DFT results

Compound & System & Method & Remark & Initial-state O 1s binding-energy shift (relative to its element's mean in the defect-free film) [eV] & Initial-state O 1s binding-energy shift (relative to the same atom without the defect) [eV] \\
\hline
a-In-Ga-O (cation ratio In:Ga = 2:1) & O atom (bonded to 1 In and 2 Ga; 3.64 Å from the defect) at interstitial H (charge -1; as H on metal; nearest metals In at 1.8 Å, In at 2.0 Å, Ga at 2.4 Å, Ga at 3.3 Å and Ga at 3.6 Å) & r2SCAN & not checked against measurements; a learned potential made the glass; usually not the lowest form at this charge; without the cell's charged background, about 0.2 eV higher per unit of positive charge; with the core hole its sign may differ & -0.05 & 0.08 \\
a-In-Zn-O (cation ratio In:Zn = 5:1) & O atom (neighbours Zn at 2.04 Å (which has 4 O), In at 2.07 Å (5 O), In at 2.16 Å (6 O), In at 2.52 Å (6 O); 2.38 Å from the defect) at an O vacancy (charge +2; the missing O was bonded to 4 In; nearest metals In at 2.4 Å, In at 2.4 Å, In at 2.5 Å, In at 2.6 Å and Zn at 3.7 Å) & r2SCAN & not checked against measurements; a learned potential made the glass; without the cell's charged background, about 0.2 eV higher per unit of positive charge; with the core hole its sign may differ & 0.15 & 0.91 \\
a-In-Zn-O (cation ratio In:Zn = 1:3) & O atom (bonded to 4 In; 3.11 Å from the defect) at interstitial H (charge +1; as a hydroxyl; nearest metals Zn at 2.3 Å, Zn at 2.5 Å, In at 2.8 Å, In at 2.8 Å and In at 3.0 Å) & r2SCAN & not checked against measurements; a learned potential made the glass; includes a lasting rearrangement of the glass; without the cell's charged background, about 0.2 eV higher per unit of positive charge; with the core hole its sign may differ & -0.12 & 0.03 \\
a-In-Zn-O (cation ratio In:Zn = 2:1) & O atom (neighbours Zn at 2.02 Å (which has 4 O), In at 2.15 Å (6 O), Zn at 2.16 Å (4 O), In at 2.26 Å (6 O); 3.03 Å from the defect) at interstitial H (charge -1; as H on metal; nearest metals Zn at 1.6 Å, Zn at 2.2 Å, Zn at 2.7 Å, In at 2.8 Å and Zn at 3.0 Å) & r2SCAN & not checked against measurements; a learned potential made the glass; usually not the lowest form at this charge; includes a lasting rearrangement of the glass; without the cell's charged background, about 0.2 eV higher per unit of positive charge; with the core hole its sign may differ & -0.10 & -0.27 \\